FeCo4Pd5 (Pmmm); r²SCAN; near-Fermi-level density of states (DOS, window half-width ≈ 0.4 eV) 0.804 states/eV per atom; spin polarization P close to the Fermi level -67.27 %; largest single-site spin moment (m_max) 3.199 μB
Zr2ZnSi (Amm2, orthorhombic); r²SCAN; near-Fermi-level density of states (DOS, window half-width ≈ 0.4 eV) 0.593 states/eV per atom
Hf2PdSi2 (Immm), As substituting for Si, 1 in 16; r²SCAN; near-Fermi-level density of states (DOS, window half-width ≈ 0.4 eV) 0.477 states/eV per atom
Fe7Co (R-3m), neutral Fe vacancy (site 4 of 4), 32-atom cell; r²SCAN; near-Fermi-level density of states (DOS, window half-width ≈ 0.4 eV) 0.586 states/eV per atom; spin polarization P close to the Fermi level -54.95 %; total spin magnetic moment of the cell 79.59 μB; largest single-site spin moment (m_max) 2.998 μB
Ba2Ga3Si (Fmmm, orthorhombic), indium substituting for silicon, 1 in 4; vdW-DF3-opt1; near-Fermi-level density of states (DOS, window half-width ≈ 0.4 eV) 0.547 states/eV per atom
Y2PtAg (P4/mmm, tetragonal), neutral silver-on-yttrium antisite defect, 32-atom cell; r²SCAN; near-Fermi-level density of states (DOS, window half-width ≈ 0.4 eV) 0.605 states/eV per atom
IrNiCu2Al4 (Cmm2, orthorhombic); LDA; near-Fermi-level density of states (DOS, window half-width ≈ 0.4 eV) 0.282 states/eV per atom
RhCo3Ni2Al6 (C2/m); HSE06; near-Fermi-level density of states (DOS, window half-width ≈ 0.4 eV) 0.206 states/eV per atom; spin polarization P close to the Fermi level 22.80 %; largest single-site spin moment (m_max) 1.381 μB
Zn2Ga2Al3 (P-1, triclinic); r2SCAN-L; near-Fermi-level density of states (DOS, window half-width ≈ 0.4 eV) 0.364 states/eV per atom
Cu3AsS4 (I-42m, tetragonal), manganese substituting for arsenic, 1 in 5; LDA; near-Fermi-level density of states (DOS, window half-width ≈ 0.4 eV) 0.361 states/eV per atom; spin polarization P close to the Fermi level 16.88 %; total spin magnetic moment of the cell 2.182 μB; largest single-site spin moment (m_max) 3.383 μB
Ag3Zn3Al (P6_3/m, hexagonal), neutral aluminum-on-zinc antisite defect, 28-atom cell; r²SCAN; near-Fermi-level density of states (DOS, window half-width ≈ 0.4 eV) 0.237 states/eV per atom
Ti3NbCo4Si4 (Pm, monoclinic); r²SCAN; near-Fermi-level density of states (DOS, window half-width ≈ 0.4 eV) 0.614 states/eV per atom; ΔE_mix vs. R-3m NbCoSi and R-3m TiCoSi -0.123 meV per atom
MgRhPdGa (F-43m, cubic), neutral gallium-on-palladium antisite defect, 32-atom cell; HSE06; near-Fermi-level density of states (DOS, window half-width ≈ 0.4 eV) 0.355 states/eV per atom
Ba2Au3Si (Pmm2, orthorhombic), zinc substituting for gold (next to 2 Si), 1 in 12; LDA; near-Fermi-level density of states (DOS, window half-width ≈ 0.4 eV) 0.543 states/eV per atom
δ′-dititanium nitride, strontium substituting for titanium, 1 in 20; PBEsol; near-Fermi-level density of states (DOS, window half-width ≈ 0.4 eV) 0.566 states/eV per atom
Ti5Ir3 (P6_3/mcm, hexagonal), neutral hydrogen interstitial defect, 32-atom cell; BLYP; near-Fermi-level density of states (DOS, window half-width ≈ 0.4 eV) 1.042 states/eV per atom